Computed values

MACE-MPA-0 (machine-learned potential) run on Ag₂TaNbO₆ [No. 146] finished: Hill shear modulus = 39.05 GPa, modulus of elasticity (Hill average) = 106.0 GPa, C11 = 201.8 GPa, C12 = 103.1 GPa, C13 = 82.58 GPa, C33 = 176.9 GPa
MACE-MPA-0 (machine-learned potential) run on GeTiO₃ [No. 221] finished: Hill shear modulus = 59.94 GPa, modulus of elasticity (Hill average) = 159.5 GPa, C11 = 271.9 GPa, C12 = 99.64 GPa, C44 = 46.85 GPa, Hill-averaged Poisson ratio = 0.331
PET-MAD-S 1.6 (machine-learned potential) run on Pb3SSe2 [P-3m1] finished: Hill shear modulus = 23.85 GPa, modulus of elasticity (Hill average) = 61.80 GPa, C11 = 81.08 GPa, C12 = 29.15 GPa, C13 = 41.01 GPa, C33 = 68.25 GPa
DFT-LDA run on In2GaP2As [P3m1], on the lattice of In2GaP2Sb finished: Hill shear modulus = 34.79 GPa, modulus of elasticity (Hill average) = 84.64 GPa, C11 = 100.7 GPa, C12 = 26.71 GPa, C13 = 20.64 GPa, C33 = 110.7 GPa
DFT (PBE) run on Cd2SeTe [R3m], on the lattice of Hg2SeTe finished: Hill shear modulus = 14.17 GPa, modulus of elasticity (Hill average) = 37.43 GPa, C11 = 57.04 GPa, C12 = 24.96 GPa, C13 = 22.00 GPa, C33 = 61.80 GPa
SevenNet-l3i5 (machine-learned potential) run on TaNbCr₂Al₂C₂ [No. 156] finished: Hill shear modulus = 67.80 GPa, modulus of elasticity (Hill average) = 178.6 GPa, C11 = 253.5 GPa, C12 = 140.1 GPa, C13 = 101.7 GPa, C33 = 273.3 GPa
r2SCAN meta-GGA run on cubic BaSi2 [P4132] finished: Hill shear modulus = 38.72 GPa, modulus of elasticity (Hill average) = 94.76 GPa, C11 = 94.82 GPa, C12 = 38.37 GPa, C44 = 47.85 GPa
MACE-MPA-0+D3(BJ) (machine-learned potential) run on Li₂TaVO₆ [No. 148], lattice parameters set to Li₂TaAsO₆ values finished: Hill shear modulus = 101.2 GPa, modulus of elasticity (Hill average) = 255.6 GPa, C11 = 322.5 GPa, C12 = 94.04 GPa, C13 = 128.6 GPa, C33 = 270.0 GPa
PET-OMat-S (machine-learned potential) run on Fe₃CoPdCu [No. 38] finished: Hill shear modulus = 63.27 GPa, modulus of elasticity (Hill average) = 165.7 GPa
MACE-MPA-0 (machine-learned potential) run on SiHfCN [No. 123] finished: Hill shear modulus = 103.1 GPa, modulus of elasticity (Hill average) = 270.6 GPa, C11 = 537.7 GPa, C12 = 156.4 GPa, C13 = 160.5 GPa, C33 = 264.2 GPa
PET-OMat-S (machine-learned potential) run on CoCu [No. 194] finished: Hill shear modulus = 68.14 GPa, modulus of elasticity (Hill average) = 180.3 GPa, C11 = 289.4 GPa, C12 = 157.3 GPa, C13 = 86.77 GPa, C33 = 294.4 GPa
GFN1-xTB (tight binding) run on lonsdaleite Ge finished: Hill shear modulus = 31.51 GPa, modulus of elasticity (Hill average) = 82.24 GPa, C11 = 115.7 GPa, C12 = 55.92 GPa, C13 = 39.96 GPa, C33 = 129.5 GPa [observed: Ge (Fd-3m): shear modulus = 54.8 GPa, Young's modulus = 133 GPa (polycrystal, 298 K)]
MACE-MPA-0 (machine-learned potential) run on Mg2H2GeO5 [Imm2] finished: Hill shear modulus = 21.51 GPa, modulus of elasticity (Hill average) = 57.58 GPa, Hill-averaged Poisson ratio = 0.339, polycrystalline longitudinal sound velocity = 5.783 km s⁻¹, isotropic aggregate VS = 2.857 km s⁻¹, θD^el = 408.1 K
SevenNet-l3i5 (machine-learned potential) run on wurtzite InP [No. 186] finished: Hill shear modulus = 35.39 GPa, modulus of elasticity (Hill average) = 88.80 GPa, C11 = 111.9 GPa, C12 = 37.54 GPa, C13 = 33.63 GPa, C33 = 109.3 GPa [observed: InP (F-43m): shear modulus = 34 GPa, Young's modulus = 89 GPa]
PET-OMAD-S+D3(BJ) (machine-learned potential) run on Mo₃WS₈ [No. 44] finished: Hill shear modulus = 52.07 GPa, modulus of elasticity (Hill average) = 128.9 GPa, Hill-averaged Poisson ratio = 0.238
vdW-DF-cx run on GeS2 [P42/nmc] finished: Hill shear modulus = 20.89 GPa, modulus of elasticity (Hill average) = 53.36 GPa, ΔE (vs. I4̄2d phase) = 10.52 meV per atom, Hill-averaged Poisson ratio = 0.277 [observed: GeS2 (amorphous): shear modulus = 8.9 GPa, Young's modulus = 20 GPa]
PET-MAD-S 1.6+D3(BJ) (machine-learned potential) run on Y₃Sc₂InN₆ [No. 6] finished: Hill shear modulus = 115.2 GPa, modulus of elasticity (Hill average) = 281.3 GPa
SevenNet-l3i5+D3(BJ) (machine-learned potential) run on Sn2GeSiO8 [Cmmm] finished: Hill shear modulus = 113.6 GPa, modulus of elasticity (Hill average) = 289.8 GPa
PET-MAD-S 1.6 (machine-learned potential) run on KYF₄ [No. 166] finished: Hill shear modulus = 30.16 GPa, modulus of elasticity (Hill average) = 76.86 GPa, C11 = 112.3 GPa, C12 = 51.46 GPa, C13 = 29.60 GPa, C33 = 79.26 GPa
MACE-MPA-0 (machine-learned potential) run on TaNb [No. 221] finished: Hill shear modulus = 20.15 GPa, modulus of elasticity (Hill average) = 58.19 GPa, C11 = 230.2 GPa, C12 = 145.7 GPa, C44 = 11.65 GPa, Hill-averaged Poisson ratio = 0.444
MACE-MPA-0 (machine-learned potential) run on PtPd₂NiSi₄ [No. 99] finished: Hill shear modulus = 61.63 GPa, modulus of elasticity (Hill average) = 164.7 GPa, C11 = 202.7 GPa, C12 = 146.7 GPa, C13 = 123.5 GPa, C33 = 346.2 GPa
MACE-MPA-0 (machine-learned potential) run on Mo2Fe2NiSi4 [P3m1] finished: Hill shear modulus = 37.97 GPa, modulus of elasticity (Hill average) = 105.7 GPa, C11 = 211.8 GPa, C12 = 135.7 GPa, C13 = 139.3 GPa, C33 = 220.0 GPa
PET-MAD-S 1.6 (machine-learned potential) run on Ta₂Nb₃N₅ [No. 187] finished: Hill shear modulus = 215.4 GPa, modulus of elasticity (Hill average) = 514.3 GPa, C11 = 534.9 GPa, C12 = 146.4 GPa, C13 = 112.7 GPa, C33 = 717.9 GPa
PET-OMat-S+D3(BJ) (machine-learned potential) run on In₄Se₃S [No. 156] finished: Hill shear modulus = 14.42 GPa, modulus of elasticity (Hill average) = 36.95 GPa, C11 = 64.70 GPa, C12 = 23.55 GPa, C13 = 14.02 GPa, C33 = 35.19 GPa
MACE-MPA-0+D3(BJ) (machine-learned potential) run on ZrSiTe [No. 129] finished: Hill shear modulus = 76.16 GPa, modulus of elasticity (Hill average) = 184.5 GPa, C11 = 236.6 GPa, C12 = 77.75 GPa, C13 = 68.26 GPa, C33 = 117.0 GPa
PET-OMat-S (machine-learned potential) run on ZrNbZn2 [Amm2] finished: Hill shear modulus = 37.79 GPa, modulus of elasticity (Hill average) = 101.7 GPa, Hill-averaged Poisson ratio = 0.345, polycrystalline longitudinal sound velocity = 4.658 km s⁻¹, isotropic aggregate VS = 2.263 km s⁻¹, θD^el = 290.4 K
PET-OMat-S (machine-learned potential) run on MnFePd₃Co₃ [No. 38] finished: Hill shear modulus = 63.38 GPa, modulus of elasticity (Hill average) = 165.1 GPa
PET-OMat-S (machine-learned potential) run on α-Cr finished: Hill shear modulus = 117.9 GPa, modulus of elasticity (Hill average) = 296.6 GPa, C11 = 418.6 GPa, C12 = 96.42 GPa, C44 = 95.51 GPa, Hill-averaged Poisson ratio = 0.258 [observed: shear modulus = 117 GPa (bcc), Young's modulus = 279 GPa (293 K), C11 = 350 GPa (single crystal, 293 K), C12 = 67.8 GPa (bcc, single crystal, 298 K), C44 = 99 GPa (bcc, 298 K), Poisson's ratio = 0.213 (bcc, polycrystal)]
DFT (PBE) run on Al4PAs3 [Pmm2] finished: Hill shear modulus = 41.63 GPa, modulus of elasticity (Hill average) = 104.5 GPa, Hill-averaged Poisson ratio = 0.255, calculated Vickers hardness (empirical relation) = 6.285 GPa, polycrystalline longitudinal sound velocity = 6.186 km s⁻¹
DFT (PBEsol) run on half-Heusler ScNiSb [No. 216] finished: Hill shear modulus = 73.41 GPa, modulus of elasticity (Hill average) = 181.7 GPa, C11 = 218.8 GPa, C12 = 63.69 GPa, C44 = 70.78 GPa
PET-OMat-S (machine-learned potential) run on TaSiC2 [P3m1] finished: Hill shear modulus = 81.36 GPa, modulus of elasticity (Hill average) = 213.5 GPa, C11 = 334.5 GPa, C12 = 106.4 GPa, C13 = 107.0 GPa, C33 = 396.8 GPa
GFN1-xTB (tight binding) run on HfSi₅N₈ [No. 82] finished: Hill shear modulus = 66.24 GPa, modulus of elasticity (Hill average) = 177.9 GPa, C11 = 252.6 GPa, C12 = 170.4 GPa, C13 = 152.8 GPa